Computed values

Hf₂SnO₆ (space group P3̄m1, no. 164) was studied in r²SCAN+rVV10 (remark: doubtful: it includes the strain energy of another functional's geometry), where its formation energy equals -3.20 eV per atom.
ordered W₀.₃₇₅Mo₀.₆₂₅N (space group P3m1, no. 156) (+1% biaxial strain in the (0001) plane) was studied in DFT (PBE), where its volume equals 10.3 Å³ per atom.
Within DFT (PBE), InGaPAs (space group Pm, no. 6) is found to have a lattice constant a of 5.880 Å, a lattice constant b of 4.128 Å, a lattice constant c of 12.37 Å, a density of 4.820 g/cm³, a mean distance to the nearest neighbour of 2.479 Å and a β of the conventional cell of 90.01 °.
Within DFT (PBE), ScIn₃Al₂N₆ (space group P3m1, no. 156) is found to have a calculated band gap of 0.82 eV.
cesium aluminate (space group Fd3̄m, no. 227) was studied in DFT (PBE) (remark: doubtful), where its hole mass (harmonic mean over directions) equals 1.674 m_e.
Within MACE-MPA-0+D3(BJ) (machine-learned potential), ordered Mg₀.₅Zn₀.₅Cl₂ (space group C2/m, no. 12) (+1.6% biaxial strain in the (100) plane, other dimensions held) is found to have an energy relative to the unstrained cell of 3.413 meV/atom and a mean in-plane stress, positive in tension of 1.536 GPa.
CuIn (space group P4/mmm, no. 123) (started as P4/mmm) was studied in PET-OMAD-S (machine-learned potential) (remark: doubtful: it relaxed to a cell whose proportions differ from the given one's by over 8%), where its volume equals 16.6 Å³ per atom.
Within r2SCAN meta-GGA, GaAlO₃ (space group R32, no. 155) is found to have an electron effective mass of 0.34 electron masses.